{"formula": "underdense amorphous InGaZnO₄ of density 4.75 g/cm³", "case": "In atom (bonded to 5 O; 3.59 Å from the defect) at an O vacancy holding one H (charge +1; as H on metal; the missing O was bonded to 2 In and 1 Zn; nearest metals In at 1.7 Å, In at 2.4 Å, Ga at 3.1 Å, Zn at 3.3 Å and In at 3.6 Å)", "xc": "LAK on r2SCAN geometries", "remark": "such values missed their lab check, which had only other elements; a learned potential made the glass", "¹¹⁵In nuclear quadrupole coupling constant (C_Q) [MHz]": 342}
{"formula": "amorphous 4:2:3 indium-gallium-zinc oxide", "case": "In atom (bonded to 6 O; 2.75 Å from the defect) at interstitial H (charge +1; as a hydroxyl; nearest metals Zn at 2.2 Å, Zn at 2.6 Å, In at 2.6 Å, In at 2.7 Å and In at 2.8 Å)", "xc": "LAK on r2SCAN geometries", "remark": "such values missed their lab check, which had only other elements; a learned potential made the glass", "¹¹⁵In nuclear quadrupole coupling constant (C_Q) [MHz]": -184}